Calculated properties

Task: estimate the transition-state theory with Eckart tunneling on r²SCAN-D4//ωB97X-D3(BJ) result for the gas-phase ligand exchange Ni(acac)2 + SiH(CH3)3 → NiH(acac) + Si(CH3)3(OC(CH3)(CHC(CH3)(O))) (acac: acetylacetonate) (remark: not checked against measurements; a ground state's spin is unsure).
Answer: log10 rate constant (cm3 molecule-1 s-1, 100 °C, high-P limit) -26.5, log10 rate constant (cm3 molecule-1 s-1, 200 °C, high-P limit) -24.3, log10 rate constant (cm3 molecule-1 s-1, 300 °C, high-P limit) -22.8 and log10 rate constant (cm3 molecule-1 s-1, 400 °C, high-P limit) -21.8

Task: estimate the transition-state theory with Eckart tunneling on PBE0-D3(BJ)//ωB97X-D3(BJ) result for the gas-phase oxidative addition Rh(Me-amd)(CO)2 + SiH2Cl2 → RhH(Me-amd)(SiHCl2)(CO)2 (Me-amd: N,N'-dimethylacetamidinate) (remark: the same calculation in ωB97M-V missed its lab check on rates; may be far slower at low pressure).
Answer: log10 rate constant (cm3 molecule-1 s-1, 100 °C, high-P limit) -19.7, log10 rate constant (cm3 molecule-1 s-1, 200 °C, high-P limit) -18.8, log10 rate constant (cm3 molecule-1 s-1, 300 °C, high-P limit) -18.2 and log10 rate constant (cm3 molecule-1 s-1, 400 °C, high-P limit) -17.8